r2SCAN gives Ag2Cs2S4Th (space group C2/m) (remark: without LO-TO splitting) a top zone-centre optical mode of 283 cm-1. HSEsol gives IO4Sc2Tm (space group P4/mmm) (remark: doubtful: the run may have ended in a false, metastable or unconverged electronic or spin state) a density of states within about 0.2 eV of the Fermi energy of 0.337 states/eV per atom, a spin polarisation near the Fermi level of -100 % and a largest on-site spin moment of 1.946 μB.